First-principles data

Task: estimate the HSE06 result for LuTaSe4 (P2/c) (at 2 GPa).
Answer: cell parameter a 6.417 angstrom, unit-cell parameter b 6.858 angstrom, cell parameter along the c axis 6.672 angstrom, ρ 7.818 g cm⁻³, avg. NN distance r_NN 2.545 angstrom and shortest Ta–neighbor distance in the first coordination shell 2.418 angstrom